Calculated properties

## gas-phase ion-pair formation e⁻ + ZnMeBr → ZnMe⁺ + Br⁻ + e⁻
PBE0-D3(BJ)//ωB97X-D3(BJ) results
remark: not checked against measurements
reaction threshold energy from thermochemistry at 0 K: 8.13 eV

## gas-phase dissociative ionization e⁻ + AlH3(NMe3) → AlH3⁺ + NMe3 + 2 e⁻
ωB97M-V//ωB97X-D3(BJ) results
remark: not checked against measurements
reaction threshold energy from thermochemistry at 0 K: 11.74 eV

## the gas-phase dissociative ionization e⁻ + c-C4F6 → C4F5⁺ (SMILES F[C]1C(F)=C(F)C1(F)F) + F + 2 e⁻, parent molecule: hexafluorocyclobutene
r²SCAN-D4//ωB97X-D3(BJ) results
reaction threshold energy from thermochemistry at 0 K: 12.89 eV

## gas-phase dissociative ionization e⁻ + Mo(PhEt)(CO)3 → Mo(CO)3 + PhEt⁺ + 2 e⁻, PhEt: ethylbenzene
B2GP-PLYP-D3(BJ)//ωB97X-D3(BJ) results
remark: not checked against measurements
reaction threshold energy from thermochemistry at 0 K: 11.70 eV

## gas-phase dissociative electron attachment e⁻ + GaBr3(py) → GaBr2(py)⁻ (as loosely held pieces) + Br, py: pyridine
B2GP-PLYP-D3(BJ)//ωB97X-D3(BJ) results
remark: not checked against measurements
reaction threshold energy from thermochemistry at 0 K: 1.49 eV

## dissociative electron attachment to gas-phase OsO3F yielding OsO2F⁻ + O
CCSD(T)//ωB97X-D3(BJ) results
remark: not checked against measurements; a large triples correction
reaction threshold energy from thermochemistry at 0 K: 1.18 eV

## Br-atom loss on electron ionization of gaseous AlBr2I (products: AlBrI⁺ + Br + 2 e⁻)
B2GP-PLYP-D3(BJ)//ωB97X-D3(BJ) results
remark: not checked against measurements
reaction threshold energy from thermochemistry at 0 K: 11.41 eV

## gas-phase dissociative ionization e⁻ + AlMe2(NMe3) → AlMe(NMe3)⁺ + CH3 + 2 e⁻
PBE0-D3(BJ)//ωB97X-D3(BJ) results
remark: not checked against measurements
reaction threshold energy from thermochemistry at 0 K: 8.22 eV